One impact of a neutral 4 eV Xe atom on bare Pt(111) surface (incident at 45° from the normal, on a line that passes 1.09 Å from Pt at the top and 1.00 Å from Pt at the top, slab at 0 K, at the moment of the greatest force on the projectile) was studied in PBEsol on r2SCAN geometries (remark: not checked against measurements; one trajectory, not a mean), where its potential energy relative to the slab at rest and the projectile at infinity equals 1.37 eV.
One impact of a neutral 5 eV F atom on bare W(110) (incident along the normal, aimed at a point 0.1 Å from the highest W atom, on a line that passes 0.10 Å from W at the top and 1.48 Å from W 2.1 Å below the top, slab at 0 K, at the moment of the greatest force on the projectile) was studied in RPBE on r2SCAN geometries (remark: not checked against measurements; one trajectory, not a mean), where its potential energy relative to the slab at rest and the projectile at infinity equals 5.36 eV.
One impact of a neutral 15 eV Ar atom on (2×1)-reconstructed silicon (100) surface with one chlorine atom bonded to each dimer atom (incident along the normal, aimed at a point 0.1 Å from the highest atom, which is Cl, on a line that passes 0.10 Å from Cl 1.9 Å above the top and 0.67 Å from Si at the top, slab at 0 K, at the moment of the greatest force on the projectile) was studied in r2SCAN+rVV10 on r2SCAN geometries (remark: not checked against measurements; one trajectory, not a mean), where its potential energy relative to the slab at rest and the projectile at infinity equals 8.33 eV.
Within RPBE on r2SCAN geometries, one impact of a neutral 15 eV Ar atom on monolayer of MoS2 (incident along the normal, aimed at a point 0.1 Å from the highest atom, which is S, on a line that passes 0.10 Å from S at the top and 1.73 Å from Mo 1.6 Å below the top, slab at 0 K, at the moment of the greatest force on the projectile) (remark: not checked against measurements; one trajectory, not a mean) is found to have a potential energy relative to the slab at rest and the projectile at infinity of 7.86 eV.